DFT results

Compound; Symmetry; Case; Functional; Remark; Substitution energy E_sub [eV]
Ta2MoMn; P4/mmm; Nb substituting for Ta, 1 in 16; N12; doubtful: it includes the strain energy of another functional's geometry; 0.18